Computed values

compound	space group	system	functional	lattice parameter a [Å]	lattice parameter c [Å]	theoretical density [g/cm^3]	average nearest-neighbor distance [Å]	shortest center-to-vertex distance in the Ta coordination polyhedron [Å]	longest Ta bond length in the first coordination shell [Å]
TaCu<sub>5</sub> intermetallic	P-62m, no. 189	ε_[0001] = +3%, uniaxial	DFT (r2SCAN)	4.462	4.476	10.73	2.568	2.576	2.697